Computed values

According to TPSS, CuAlSiO₄ (I2₁2₁2₁) (at 3 GPa) (remark: doubtful) has a hole effective mass (harmonic mean over directions) of 6.176 mₑ.
At the revPBE level, HfTiO4 (P-4m2) (on the lattice of HfSnO4) shows a hole effective mass (harmonic mean over directions) of 1.591 mₑ.
At the PBEsol level, Mg2ZnO3 (Immm) (remark: doubtful) shows a hole effective mass (harmonic mean over directions) of 2.342 mₑ.
According to LDA, SbPO₅ (C2/c) (+1.2% shear strain between [010] and [100]) has a hole effective mass (harmonic mean over directions) of 2.614 mₑ, an E_strained − E_unstrained of 0.258 meV per atom and a τ_shear of 0.562 GPa.
At the PBEsol level, KAs4O6I (P6/mmm) (+0.5% biaxial strain in the (0001) plane) shows a hole effective mass (harmonic mean over directions) of 0.843 mₑ, an E_strained − E_unstrained of 0.468 meV per atom and an average in-plane stress (tensile positive) of 0.936 GPa.
According to PBEsol, Cs₃RbLi₂In₂I₁₂ (R3m) has a hole effective mass (harmonic mean over directions) of 0.835 mₑ.
According to PBE, pre-perovskite PbTiO₃ has a hole effective mass (harmonic mean over directions) of 1.231 mₑ.
According to PBEsol, a sheet of MoO3 has a hole effective mass (harmonic mean over directions) of 1.194 mₑ.
At the PBE+D3(BJ) level, Zn₅S₄Se (R3m) shows a hole effective mass (harmonic mean over directions) of 0.418 mₑ.
According to mBJ, YScAlN3 (Imm2) (+3.6% biaxial strain in the (001) plane, other dimensions held) has a hole effective mass (harmonic mean over directions) of 0.491 mₑ.
According to GLLB-SC, orthorhombic tridymite (SiO₂) (C222₁) (+1.5% uniaxial strain along [010]) (remark: doubtful) has a hole effective mass (harmonic mean over directions) of 2.985 mₑ.
At the PBEsol level, HfO2 (P42/nmc) (remark: doubtful) shows a hole effective mass (harmonic mean over directions) of 1.371 mₑ.
According to r2SCAN, Zn₂Sn₂GeO₈ (C2/m) (remark: doubtful) has a hole effective mass (harmonic mean over directions) of 2.166 mₑ.
According to PBE, YGa₄AlN₆ (P3m1) has a hole effective mass (harmonic mean over directions) of 0.609 mₑ.
At the PBE level, Ga3P2As (Cc) shows a hole effective mass (harmonic mean over directions) of 0.145 mₑ.
According to PBEsol, a sheet of Mo2SSe3 (-0.75% biaxial strain in its plane) has a hole effective mass (harmonic mean over directions) of 0.676 mₑ, an E_strained − E_unstrained of 1.846 meV per atom and an avg. in-plane σ2D (tension > 0) of -1.167 N/m.
According to PW91, cubic perovskite CsCdF₃ (-1.6% biaxial strain in the (001) plane) (remark: doubtful) has a hole effective mass (harmonic mean over directions) of 0.948 mₑ.
According to RPBE, BaSrTiSnO₆ (F4̄3m) (remark: doubtful) has a hole effective mass (harmonic mean over directions) of 1.119 mₑ.
At the LDA level, Ge₃SiO₈ (Cmmm) (+1.5% biaxial strain in the (100) plane) shows a hole effective mass (harmonic mean over directions) of 1.340 mₑ.
At the PBE level, RbKCa₂F₆ (Fm3̄m) (remark: doubtful) shows a hole effective mass (harmonic mean over directions) of 3.751 mₑ.
According to GLLB-SC, delafossite CuRhO2 (R-3m) (+1.6% uniaxial strain along [1-100]) (remark: doubtful) has a hole effective mass (harmonic mean over directions) of 2.071 mₑ.
According to LDA, SnPt₂S₆ (P3̄1m) (+2% biaxial strain in the (0001) plane, other dimensions held) has a hole effective mass (harmonic mean over directions) of 0.859 mₑ.
According to PBEsol, Zn₄SSe₂Te (Cm) has a hole effective mass (harmonic mean over directions) of 0.240 mₑ.
According to PBEsol, Al₄Sb₃P (P4̄3m) (+3% uniaxial strain along [111]) has a hole effective mass (harmonic mean over directions) of 0.189 mₑ, an E_strained − E_unstrained of 7.328 meV per atom and an axial stress under uniaxial loading (tensile positive) of 2.959 GPa.
According to GLLB-SC, CsRbSnF₆ (P3m1) (-1% biaxial strain in the (10-10) plane) has a hole effective mass (harmonic mean over directions) of 2.586 mₑ.
According to LDA, MoSeTe (P6̄m2) (+2.25% biaxial strain in the (0001) plane) (remark: doubtful: the gap is so narrow that the bands may be inverted) has a hole effective mass (harmonic mean over directions) of 0.793 mₑ.
At the PBE level, W₄Se₇S (Cm) (-3% biaxial strain in the (001) plane, other dimensions held) shows a hole effective mass (harmonic mean over directions) of 0.713 mₑ.
According to PBEsol, Pb₂HfSnO₆ (P4/mmm) (on the lattice of Pb2TiSnO6) has a hole effective mass (harmonic mean over directions) of 0.453 mₑ.
According to PBEsol, Li₂SnWO₆ (P4/m) (at 10 GPa) (remark: doubtful) has a hole effective mass (harmonic mean over directions) of 2.902 mₑ.
At the PBEsol level, NaYSi₂O₆ (P4/mmm) (remark: doubtful) shows a hole effective mass (harmonic mean over directions) of 0.910 mₑ.
At the PBE level, Mg2CdZn3O6 (P3m1) (+3% biaxial strain in the (0001) plane, other dimensions held) shows a hole effective mass (harmonic mean over directions) of 0.752 mₑ, an E_strained − E_unstrained of 17.03 meV per atom and an average in-plane stress (tensile positive) of 6.806 GPa.
According to PBE+D3(BJ), Ga₄TeSeS₂ (P3m1) (-0.8% biaxial strain in the (0001) plane) (remark: doubtful: the gap is so narrow that the bands may be inverted) has a hole effective mass (harmonic mean over directions) of 0.246 mₑ.